Computed values

Within HSE06@PBE, a 2D sheet of WSeTe (remark: doubtful) is found to have an electron affinity χ of 3.52 eV.

Be4IBr6Cl (Pm) (2 + 2 superlattice) was studied in r2SCAN+D3(BJ), where its heat of formation equals -1.30 eV atom⁻¹.

monoclinic Nb$_2$AsP (Cm) was studied in LDA (remark: doubtful: it includes the strain energy of another functional's geometry), where its heat of formation equals -0.92 eV atom⁻¹.

tetragonal BaSrTiSnO$_6$ (P4mm) (superlattice with a 1 + 1 repeat) was studied in PBEsol (remark: doubtful), where its electron effective mass equals 0.65 mₑ.